Computed values

Ba₄BiSe₂ (barium bismuth selenide) (I4₁/amd), Biᵢ× center, simulation box of 28 atoms | r2SCAN+SOC | average DOS within approximately ±0.4 eV of the Fermi level 0.452 states/eV per atom
Mg₄Zn₃ intermetallic (R3̄), V_Zn× center, simulation box of 28 atoms | r2SCAN+rVV10 | average DOS within approximately ±0.4 eV of the Fermi level 0.289 states/eV per atom
Sr₅Bi₃ intermetallic (P6₃/mcm) | SG4 | average DOS within approximately ±0.4 eV of the Fermi level 0.328 states/eV per atom
La₅InTe₄ (lanthanum indium telluride) (I4/m), P_Te center, 1 out of 16 | HSEsol | average DOS within approximately ±0.4 eV of the Fermi level 0.354 states/eV per atom
Ca₃ZrPd₄ intermetallic (P4/mmm) | OFR2 | average DOS within approximately ±0.4 eV of the Fermi level 0.484 states/eV per atom
Co₂AgAl₄ intermetallic (R3m), Mn_Co center (3-fold site), 1 out of 8 | r2SCAN | average DOS within approximately ±0.4 eV of the Fermi level 0.478 states/eV per atom | spin polarization near the Fermi level -32.19 % | total spin magnetic moment of the cell 11.06 μ_B | largest atomic spin magnetic moment 3.655 μ_B
Ti₆InBi intermetallic (Amm2), V_Bi× center, simulation box of 32 atoms | r2SCAN (remark: doubtful: the average over energy may be far from the value at the Fermi level itself, and can even change the other way) | average DOS within approximately ±0.4 eV of the Fermi level 1.236 states/eV per atom
BaCaPtAl intermetallic (R3m) | LDA | average DOS within approximately ±0.4 eV of the Fermi level 0.913 states/eV per atom